Simulation summary

Within DFT (PBE), InGa₂Al₃P₆ (Pm, #6) (+1.5% (010) biaxial strain) (remark: doubtful) is found to have a mean electron mass of 0.40 m_e.
Within GLLB-SC, Pb₂BiTaO₆ (Amm2, #38) is found to have a mean electron mass of 0.69 m_e.
Within r2SCAN meta-GGA, BaAl₂TiO₆ (P4/mmm, #123) is found to have a mean electron mass of 1.00 m_e.
Within DFT (PBE), Si₅GeN₈ (Pm, #6) (-1.5% (001) biaxial strain) is found to have a mean electron mass of 0.47 m_e.
SnSi₇C₈ (Cm, #8) (+0.5% (001) biaxial strain) was studied in DFT (PBEsol), where its mean electron mass equals 0.29 m_e.
Within DFT (PBEsol), alpha-LiH₂N (I4̄, #82) (-4.5% (110) biaxial strain) is found to have a mean electron mass of 0.55 m_e.
Within r2SCAN meta-GGA, CaSrTi₂O₆ (Pmm2, #25) (-0.5% (001) biaxial strain) is found to have a mean electron mass of 0.65 m_e.
Cd₂SnGeO₆ (R3, #146) was studied in DFT (PBE), where its mean electron mass equals 0.14 m_e.
Within DFT (PBE), Ba2SrTi3O9 (P-3m1) is found to have a mean electron mass of 0.60 m_e.
Pb₂TiSnO₆ (I4mm, #107) (+0.8% (001) biaxial strain) was studied in DFT-LDA, where its mean electron mass equals 0.30 m_e.
Within DFT (PBEsol), GeSi₃O₈ (C2/m, #12) (-1% (100) biaxial strain) is found to have a mean electron mass of 0.46 m_e.
PbHgZn₂Te₄ (Cm, #8) was studied in DFT (PBE), where its mean electron mass equals 0.41 m_e.
NbS₂Cl₂ (C2/m, #12) (-3.6% [001] uniaxial strain, lateral dimensions fixed) was studied in DFT (PBE) (remark: doubtful), where its mean electron mass equals 0.85 m_e.
Zn₈S₅Se₃ (P3m1, #156) (+2% (0001) biaxial strain) was studied in GLLB-SC, where its mean electron mass equals 0.17 m_e.
Within r2SCAN meta-GGA, RbGaH₄ (I4̄m2, #119) is found to have a mean electron mass of 0.39 m_e.
Within DFT (PBEsol), GeSiO₄ (F4̄3m, #216) is found to have a mean electron mass of 0.47 m_e.
CdSiMoO6 (P312) was studied in r2SCAN meta-GGA, where its mean electron mass equals 1.22 m_e.
Within DFT-LDA, LiBa2LaTi4O12 (I4/mmm) is found to have a mean electron mass of 0.56 m_e.
Within r2SCAN meta-GGA, HfZr₃Se₈ (P4̄m2, #115) is found to have a mean electron mass of 0.51 m_e.
SnGe₂Si₃N₈ (C2, #5) (-1% (001) biaxial strain) was studied in WC, where its mean electron mass equals 0.34 m_e.
Within DFT (PBE), CsMnI₃ (cesium manganese iodide) (P6₃/mmc, #194) (remark: doubtful) is found to have a mean electron mass of 2.05 m_e.
Within r2SCAN+D3(BJ), SiH (P3̄m1, #164) (-1% (0001) biaxial strain) is found to have a mean electron mass of 0.30 m_e.
ScYN₂ (P4/mmm, #123) was studied in r2SCAN meta-GGA (remark: doubtful), where its mean electron mass equals 0.23 m_e.
Within DFT (PBEsol), ZrSi2N4 (R3m) is found to have a mean electron mass of 0.79 m_e.